Computed values

transition-state theory on r²SCAN+rVV10 run on a-SiO₂ with a surface OH coverage of 4.1 per nm², reaction O-[C3H9Si]* + Ir(acac)3 → O-Ir(acac)2* + [C3H9Si]acac (Ir(acac)3 = tris(acetylacetonato)iridium) at a full inhibitor layer of (dimethylamino)trimethylsilane (bound by SiMe3(NMe2) + H* → SiC3H9* + C2H7N; 2.8 per nm²), 1.45 nm² cell, gas at 10 Pa (remark: not checked against measurements; crowded by its periodic images; from a constrained structure, not a true saddle; one patch of a glass that a learned potential made; the slab has a lower form; with estimated vibrations) finished: log10 of the frequency factor for reaction of the adsorbed molecule in s⁻¹ at 250 °C = 10.5, log10 of the surface reaction rate constant relative to the adsorbed state, k in s⁻¹, T = 250 °C = -38.2
transition-state theory on r²SCAN+rVV10 run on bare ruthenium(0001), reaction [C3H7O]* + HfCl4 → Cl* + [C3H7O]HfCl3 at a full inhibitor layer of isopropanol (bound by iPrOH → C3H7O* + ½ H2; 3.8 per nm²), 1.57 nm² cell, gas at 10 Pa (remark: not checked against measurements; from a constrained structure, not a true saddle; the top may be a constrained point on the way into the layer; with estimated vibrations) finished: log10 of the frequency factor for reaction of the adsorbed molecule in s⁻¹ at 250 °C = 12.1, log10 of the surface reaction rate constant relative to the adsorbed state, k in s⁻¹, T = 250 °C = 6.8
transition-state theory on r²SCAN+rVV10 run on bare W(110), reaction Mo(MeCp)(CO)2(NO) → Mo(MeCp)(CO)(NO)* + CO* (Mo(MeCp)(CO)2(NO) = dicarbonyl(methylcyclopentadienyl)(nitrosyl)molybdenum) at a full inhibitor layer of acetylacetone (enol) (bound by Hacac → C5H7O2* + ½ H2; 2.7 per nm²), 1.48 nm² cell, gas at 10 Pa (remark: not checked against measurements; from a constrained structure, not a true saddle; the top may be a constrained point on the way into the layer; with estimated vibrations) finished: log10 of the frequency factor for reaction of the adsorbed molecule in s⁻¹ at 250 °C = 8.9, log10 of the surface reaction rate constant relative to the adsorbed state, k in s⁻¹, T = 250 °C = -13.8
transition-state theory on r²SCAN+rVV10 run on amorphous HfO2 with 6.7 OH per nm², reaction O-H* + HfCl4 → O-HfCl3* + HCl at a full inhibitor layer of trimethoxy(propyl)silane (bound by Si(nPr)(OMe)3 + H* → SiC5H13O2* + CH4O; 2.5 per nm²), 1.19 nm² cell, gas at 10 Pa (remark: not checked against measurements; from a constrained structure, not a true saddle; one patch of a glass that a learned potential made; the true top may be higher; with estimated vibrations) finished: log10 of the frequency factor for reaction of the adsorbed molecule in s⁻¹ at 250 °C = 13.1, log10 of the surface reaction rate constant relative to the adsorbed state, k in s⁻¹, T = 250 °C = -1.8
transition-state theory on r²SCAN+rVV10 run on a-Si₃N₄ slab terminated by NH₂ (4.3 nm⁻²) and NH (4.3 nm⁻²), reaction [C4H8O]* + Ru(PhEt)(Et-chd) → [C4H8O]Ru(PhEt)* + Et-chd (Ru(PhEt)(Et-chd) = (1-ethyl-1,4-cyclohexadiene)(ethylbenzene)ruthenium) at a full inhibitor layer of butanal (bound by butanal → C4H8O*; 0.9 per nm²), 1.16 nm² cell, gas at 10 Pa (remark: not checked against measurements; a spectator ligand has slipped on or left its metal; from a constrained structure, not a true saddle; its edge-sharing tetrahedra may be unusually reactive; one patch of a glass that a learned potential made; the constraint may raise the top; the slab has a lower form; with estimated vibrations) finished: log10 of the frequency factor for reaction of the adsorbed molecule in s⁻¹ at 250 °C = 15.5, log10 of the surface reaction rate constant relative to the adsorbed state, k in s⁻¹, T = 250 °C = -20.5